First-principles data

FeCr$_2$S$_4$ (Fd$\bar{3}$m), neutral Cr vacancy defect, 28-atom supercell, referenced to the pure elements / SevenNet-l3i5 (machine-learned potential) / defect formation energy: 2.2 eV
rock-salt ScSe (Fm-3m), (001) surface, 21.6 Å film / r2SCAN meta-GGA / work function: 3.0 eV
NbWS$_2$Se$_2$ (P3m1), P substituting for S (next to 3 Nb), 1/8 substitution / r²SCAN+rVV10 / density of states within about 0.4 eV of the Fermi level: 0.356 states/eV per atom
Li$_2$CuO$_2$ (Immm), (010) face, 3.7 Å thick layer / DFT (PBEsol) / work function: 2.8 eV
Fe$_2$Co$_3$ZnO$_8$ (Imm2) / RPBE (remark: doubtful: it includes the strain energy of another functional's geometry) / energy of formation: -0.9 eV/atom
tetradymite-type Bi$_2$Te$_2$Se, two-dimensional crystal, 3 ML / r²SCAN+D3(BJ) / cleavage energy: 0.3 J/m2
WC-type MoN (P$\bar{6}$m2), (11$\bar{2}$0) face, 7.1 Å thick layer / DFT-LDA (remark: doubtful: it includes the strain energy of another functional's geometry) / surface energy: 2.6 J/m2
NbB, thin (001)-oriented layer, approx. thickness 8 Å, Mo instead of the outermost Nb / DFT (PBE) / density of states within about 0.2 eV of the Fermi level: 0.610 states/eV per atom
MnSe$_2$ (Pa$\bar{3}$), (001) face, 8.7 Å thick layer / r2SCAN meta-GGA (remark: not the ground state) / work function: 4.8 eV
marcasite-type RuAs$_2$ (Pnnm), (100) face, 5.4 Å thick layer / PET-MAD-S 1.6 (machine-learned potential) / surface energy: 2.1 J/m2
Ba$_2$LaAg$_3$O$_7$ (Pmmm) / WC / density of states within about 0.4 eV of the Fermi level: 0.228 states/eV per atom
ordered Sn$_{0.5}$Ge$_{0.5}$O$_2$ (Cmmm), neutral O vacancy defect (next to 1 Ge and 2 Sn), 24-atom supercell, referenced to the pure elements / optB86b-vdW (remark: doubtful: it includes the strain energy of another functional's geometry) / defect formation energy: 4.0 eV
Cd$_6$Se$_3$TeS$_2$ (Cm) / Stillinger-Weber (force field) / shear modulus (Hill average): 31.61 GPa / Young's modulus (Hill average): 79.32 GPa / highest zone-centre vibration of the computed cell: 354.9 cm⁻¹ / energy of mixing from Cd2SeTe and Cd2SeS in the R3m structure: 1.508 meV/atom
NaBiZr2O6 (C2/m) / MACE-MPA-0 (machine-learned potential) / volume: 18 Å³/atom
zinc blende CdSe, (110) face, 6.5 Å thick layer / PBE0@PBE / ionization energy: 6.6 eV; vs expt.: CdSe (wurtzite, P63mc): ionisation energy = 6.62 eV ((110) face, photothreshold)
BaTiO3 (Pm), neutral O vacancy (next to 1 Ti), 30-atom cell / HSE06 hybrid DFT / theoretical widest gap near the Fermi level: 2.688 eV / theoretical gap between filled and empty levels: 0.000 eV / net spin moment of the cell: 1.996 μB / largest spin moment on one atom: 0.291 μB; vs expt.: undoped BaTiO3 (perovskite, P4mm): band gap = 3.3 eV (approximate)